DFT results

scalar-relativistic LDA predicts that the S–Fe pair (neutral atoms, isolated) (lowest unrestricted SCF solution located) (remark: unlike r2SCAN's) has a number of unpaired electrons (nα − nβ) at r = 1.1 Å of 2, a number of unpaired electrons (nα − nβ) at r = 1.2 Å of 0.00, a number of unpaired electrons (nα − nβ) at r = 1.3 Å of 0.00 and a number of unpaired electrons (nα − nβ) at r = 1.4 Å of 2.
r2SCAN-D4//ωB97X-D3(BJ) gives the MoClBr3⁻ + Cl dissociation channel of electron attachment to an isolated MoCl2Br3 molecule (remark: not checked against measurements) a thermodynamic energy threshold E_thr at 0 K of -0.59 eV.
HSE06-D3(BJ) on r2SCAN+rVV10 geometries predicts that an antiparallel bilayer of PtSe2 on HfS2 midway between AbC AcB and AbC BaC stacking (site letters run upward, cations lowercase and anions uppercase, layers constrained to equal in-plane lattice constants) (remark: not checked against measurements) has a potential step (top vacuum minus bottom vacuum) of -51.5 mV.
optB88-vdW//rev-vdW-DF2 predicts that N(CH3)2 transfer from adsorbed Al(N(CH3)2)(Cp) to the Al/Ni-terminated NiAl(110) surface leaving adsorbed Al(Cp) (remark: this method puts whole depositions too far uphill) has a reaction energy with each species adsorbed separately of 0.44 eV.
rev-vdW-DF2 predicts that the transition state of fluorine in-diffusion at the (0001) surface of ruthenium (1.7 F atoms/nm², between its most stable site on the surface and that 2.15 to 4.3 Å deep) has a maximal displacement magnitude among host atoms of 0.32 Å and a host strain energy E_strain of 3.00 eV.
PBEsol on r2SCAN+rVV10 geometries gives perovskite SmScO3 (stress-free, space group Pnma, pseudocubic axes a ≤ b ≤ c) (remark: not checked against measurements) a mean Born dynamical charge of oxygen in the a direction of -2.52 e, a mean Born effective charge Z*bb of O of -2.72 e and a Born effective charge along c averaged over all O ions of -2.72 e.
r2SCAN predicts that an O atom (bonded to 2 Ga and 1 Zn; 3.51 Å from the defect) at interstitial H (charge -1; as H on metal; nearest metals Ga at 1.6 Å, Ga at 2.2 Å, Ga at 3.0 Å, Zn at 3.1 Å and Zn at 3.3 Å) in amorphous Ga-Zn oxide (Ga:Zn = 1:1) (remark: such values missed their lab check; a learned potential made the glass; usually not the lowest form at this charge) has a ¹⁷O quadrupolar coupling constant C_Q of 4.93 MHz and an EFG asymmetry parameter η of 0.58.
harmonic transition-state theory on rev-vdW-DF2 gives H atom transfer from adsorbed CHCHCC to the Al-terminated Al3Ta(110) surface, leaving CHCCC* (remark: this method missed its lab check on barriers; the surface itself rearranges) a log10 of the forward rate coefficient in s⁻¹ at 200 °C of -7.2, a log10 of the forward rate coefficient in s⁻¹ at 300 °C of -3.7, a log10 of the forward rate coefficient in s⁻¹ at 400 °C of -1.2 and a log10 of the backward rate constant in site⁻¹ s⁻¹ at 300 °C and unit coverages of 6.9.
PBE0-D3(BJ)//ωB97X-D3(BJ) predicts that the gas-phase dissociative electron attachment e⁻ + ScMe → Sc + CH3⁻ (remark: not checked against measurements) has a thermodynamic energy threshold E_thr at 0 K of 2.42 eV.
RPBE predicts that B-segregated Ru(0001)/α-quartz SiO2(0001) coincidence interface, O-terminated (solute coverage 1 atom per 0.82 nm², 13:4 coincidence cell, 13.9° rotation, SiO2 strained -0.9% and -0.9%) (remark: not checked against measurements; an idealized interface, with no sites tried inside the SiO2) has a segregation energy from interstitial solution in bulk ruthenium to the energetically most favourable site (negative if bound) of -2.57 eV.
PBEsol ΔSCF on r2SCAN+rVV10 geometries gives an N atom (in C3H8N; bonded to 2 C, and to Si of the surface; accepting an H bond from O) of reacted Hf(NEtMe)4 (split into C6H16HfN2 (on O and Si) and 2 × C3H8N (on Si)) on dehydrated amorphous SiO2 surface exposing strained silicon atoms and bearing 1.4 free OH groups per square nanometer (areal coverage of 0.69 per square nanometer) (remark: its lab check passed, but had no case like this; one small patch, and a learned potential made the glass; the surface is metastable, as it has a lower form; other products may be lower) a N 1s binding energy (referenced to the vacuum level of the adsorbate-free surface, calibrated to one measured line) of 404.27 eV.
RPBE//r2SCAN+rVV10 gives the etch step (*Si)2(*SiBr)SiBr → (*Si)2SiBr2 + *Si (Br moving from its neighbour; once the site has reacted with 1 Br2) on bare Si(100), with buckled dimers (p(2×2)) (1.18 nm² cell) (remark: r2SCAN+rVV10 missed its lab check on barriers; other bonds change too; the product isn't quite the equation's) a reverse activation barrier, Ea,rev of 1.37 eV.
r2SCAN+rVV10//rev-vdW-DF2 gives the sublimation ZnCl2(s) → ZnCl2(g) (framework structure, space group Pna21, 4 formula units per primitive cell) (remark: the same calculation in rev-vdW-DF2 missed its lab check on differences between like compounds) a ΔE_sub (static, no vibrations) of 155.4 kJ/mol and a ΔH_subl at T = 298 K of 152.0 kJ/mol.
HSE06 gives a nitrogen substitutional on oxygen (N_O) in hafnon (HfSiO4) (charge +3, spin 1, about C1 symmetry, nucleus: O with 1 Si at 1.63 Å and 2 Hf at 2.10 to 2.26 Å, 2.88 Å from the atom with the most spin) (remark: this charge is never the stable one; a lower, rearranged state exists) an oxygen-17 hyperfine interaction tensor eigenvalue closest to zero of -0.60 MHz, an oxygen-17 hyperfine interaction tensor eigenvalue with the middle absolute value of -0.74 MHz, a ¹⁷O HFC principal value Aii (greatest in magnitude) of -3.94 MHz and a core-polarization contribution to the ¹⁷O isotropic hyperfine coupling constant of 0.64 MHz.
rev-vdW-DF2 gives SiF3I adsorbed on Ni/Si-terminated NiSi(010) (axes b < a < c) (remark: this method missed its lab check on binding energies) a ΔG of adsorption at 200 °C and a pressure of 10 Pa, harmonic adsorbate model of 0.81 eV, a ΔG of adsorption at 300 °C and a pressure of 10 Pa, harmonic adsorbate model of 1.05 eV and a ΔG of adsorption at 400 °C and a pressure of 10 Pa, harmonic adsorbate model of 1.29 eV.
r2SCAN predicts that a Zn atom (bonded to 4 O at 1.92 to 2.04 Å) in In-Ga-Zn oxide (amorphous, 1:2:1 metal atomic ratio) (sample 3, generated by quenching, no defect introduced) (remark: such values missed their lab check; a learned potential made the glass) has a ⁶⁷Zn C_Q of 15.7 MHz and an EFG asymmetry parameter η of 0.76.
ωB97M-V//ωB97X-D3(BJ) predicts that gaseous GaFBr2 (name: dibromofluorogallium) has a gallium 4s content of the orbital containing the added electron in the relaxed negative ion of 37 %, a bromine 4p content of the orbital containing the added electron in the relaxed negative ion of 30 %, a gallium 4p content of the orbital containing the added electron in the relaxed negative ion of 20 %, a fluorine 2p content of the orbital containing the added electron in the relaxed negative ion of 6 %, a fraction of the relaxed anion's excess-electron orbital outside the occupied free-atom shells of 8 % and an rms radius of the added electron's orbital at the anion equilibrium geometry of 2.1 Å.
r2SCAN ΔSCF on r2SCAN+rVV10 geometries gives an N atom (bonded to H and 2 C) of gaseous pyrrolidine (isolated, in vacuum) a N 1s binding energy (referenced to the vacuum level, calibrated to one measured line) of 404.53 eV, a shift in N 1s core ionisation energy relative to nitrogen attached to 3 H in NH3 gas of -0.99 eV, a N 1s XPS shift due to initial-state effects, relative to N with 3 bonded H neighbors in NH3 vapor of 0.11 eV and a final-state relaxation contribution to the N 1s chemical shift from nitrogen bonded to 3 hydrogen atoms in the free NH3 molecule of -1.10 eV.
rev-vdW-DF2 gives an ordered monolayer of the silanetriol C4H12O3Si (O-H* + R-Si(OH)3 → O-Si(OH)2R* + H2O, R = butyl) on (0001) surface of β-Si3N4 with OH and NH coverages of 6.0 and 6.0 nm⁻² (surface density 2 molecules per nm², 1 in each cell) (remark: this kind of calculation missed its lab check; the silanes aren't cross-linked) a coating thickness t (highest atom of the surface before coating to highest atom of the monolayer, H ignored) of 3.7 Å.
HSE06 predicts that substitutional aluminum (Al_C) in diamond (C) (in the q = -1 charge state) has a diagonal element of the isotropic on-site force-constant matrix of Al of 44.0 eV/Å².
CCSD(T)//ωB97X-D3(BJ) predicts that gaseous WO2Br2 (name: dibromodioxotungsten) (remark: not checked against measurements) has a vertical IE of 11.52 eV, an adiabatic IE of 11.37 eV, a vertical electron affinity of 1.63 eV, an adiabatic electron affinity EA_ad of 2.26 eV and a vertical detachment energy (VDE) of the anion of 2.75 eV.
r2SCAN with semicore states predicts that a Zn atom (bonded to 5 O at 1.96 to 2.49 Å) in In-Ga-Zn oxide (amorphous, 2:1:2 metal atomic ratio) (sample 4, generated by quenching, no defect introduced) (remark: such values missed their lab check; a learned potential made the glass) has a ⁶⁷Zn C_Q of -21.2 MHz.
r2SCAN+rVV10 gives polar orthorhombic (Pca21) Hf0.5Zr0.5O2 with Lu on 6.25% of the cation sites and compensating vacancies on 1.56% of the O sites ((111) film at +2% biaxial strain, one quasi-random Hf15Zr15Lu2O63 cell) a density ρ of 8.127 g cm⁻³ and an effective polar optical phonon frequency of 279 cm^-1.
CCSD(T)//ωB97X-D3(BJ) gives the gas-phase dissociative electron attachment e⁻ + CHF2CN → CF2CN⁻ + H (parent molecule: difluoroacetonitrile) (remark: not checked against measurements) a thermodynamic energy threshold E_thr at 0 K of 2.16 eV.
transition-state theory on r2SCAN+rVV10 predicts that the reaction HfCp(NMe2)3 → Hf(C5H5)(NMe2)2* + NMe2* (HfCp(NMe2)3 = (cyclopentadienyl)tris(dimethylamido)hafnium) at a full inhibitor layer of 1-hexyne (bound by BuCCH → C6H9* + ½ H2; 5.4 per nm²), less one molecule per cell, on clean (110) surface of tungsten (surface cell area 1.48 nm², p = 10 Pa) (remark: not checked against measurements; from a constrained structure, not a true saddle; the final products' energy is unknown; with estimated vibrations) has a log10 of net reaction events per site per second at 150 °C, disregarding competing reactions of -70.0, a log10 of net reaction events per site per second at 250 °C, disregarding competing reactions of -58.0 and a log10 of net reaction events per site per second at 350 °C, disregarding competing reactions of -49.8.
r2SCAN predicts that a-SiO2 (1 OH : 6 Si) with a single Cu interstitial (net charge +1, mean of per-cell minimum-energy sites) (remark: this method missed its lab check; the glass is a bond-switching model) has a first-neighbour distance of the Cu atom of 1.91 Å.
RPBE on r2SCAN+rVV10 geometries gives a short-circuited Ru(0001)/Hf0.5Zr0.5O2(111)/Ru(0001) capacitor with a polar Pca2_1 film (6 cation planes thick, ordered alloy, hcp Ru strained to fit the film, abrupt single-domain model, polarization counted from cubic fluorite, polarized from bottom to top, with one added H atom in the bottom electrode, one per 45 Å², neutral cell) (remark: not checked against measurements) a formation energy of the added H (relative to H2 at 0 K, uncorrected) of 0.47 eV.
ωB97M(2) with measured sublimation enthalpies predicts that the reaction Rh(Me-amd)(CO)2(g) → Rh(s) + CH3NCCH2(g) + HCN(g) + 2 CO(g) + 3/2 H2(g) (Me-amd: N,N'-dimethylacetamidinate) (remark: the same calculation in ωB97M-V missed its lab check) has a ΔHr at 298 K of 3.61 eV.
ωB97M-V//PBE0-D3(BJ) gives the gas-phase reaction In(dmap)3 + H2O → In(OH)(dmap)2 + Hdmap (dmap: 1-dimethylamino-2-propoxo) (remark: not checked against measurements) a ΔrH(298 K) of 20.3 kJ/mol, a ΔrG (298 K, 1 bar) of -1 kJ/mol, a ΔrG (500 K, 1 bar) of -16 kJ/mol and a ΔrG (700 K, 1 bar) of -31 kJ/mol.
HSE06 gives ZrO2 (polar orthorhombic, No. 29) doped with Y and Ta on 6.25% and 6.25% of the cation sites respectively (zero stress, one Zr28Y2Ta2O64 special quasirandom structure (SQS)) (remark: not checked against measurements) a one third of the trace of the optical dielectric tensor of 4.67.
HSE06 predicts that a carbon-site vacancy (V_C) in beta-SiC (most stable geometry for each charge state) (remark: not checked against measurements) has a ΔEf (q = 0) at a hydrostatic volume change ΔV/V0 = -1.5% of -55 meV, a ΔEf (q = 0) at a hydrostatic volume change ΔV/V0 = +1.5% of 44 meV, a ΔEf at -2% biaxial strain in the (001) plane, lowest-energy defect orientation, q = 0 of -677 meV, a ΔEf at +2% biaxial strain in the (001) plane, lowest-energy defect orientation, q = 0 of -182 meV, a change in defect formation energy at -1% strain under uniaxial stress along [110] for charge state 0, most favorable orientation of -168 meV and a change in defect formation energy at +1% strain under uniaxial stress along [110] for charge state 0, most favorable orientation of -51 meV.
rev-vdW-DF2 gives an adlayer of atomic O on Si-terminated C54-TiSi2(111) (1.36 nm² cell) (remark: not checked against measurements; the surface itself rearranges; lies above a mixture of thinner and denser layers in rev-vdW-DF2) a ΔEf per adsorbate at 2.2 nm^-2 vs. O2(g), mean of -3.60 eV, a ΔEf per adsorbate at 4.4 nm^-2 vs. O2(g), mean of -3.65 eV, a ΔEf per adsorbate at 6.6 nm^-2 vs. O2(g), mean of -3.76 eV, a ΔEf per adsorbate at 8.8 nm^-2 vs. O2(g), mean of -3.70 eV, a ΔEf per adsorbate at 11.0 nm^-2 vs. O2(g), mean of -3.69 eV and a ΔEf per adsorbate at 13.2 nm^-2 vs. O2(g), mean of -3.78 eV.